DFT (r2SCAN) run on CaF2 (space group Fm-3m), Sb on Ca's site (remark: this charge state isn't settled) finished: local moment on the Sb atom (charge -2, in its PAW sphere) = 0.35 μB